We ran PBE+U on ReMnTl₃O₈ in #8 and found that its enthalpy of formation is -1.55 eV atom⁻¹. We ran GW (G0W0@PBE) on marcasite FeS₂ (+2% biaxial strain in the (001) plane) and found that its calculated band gap is 0.66 eV.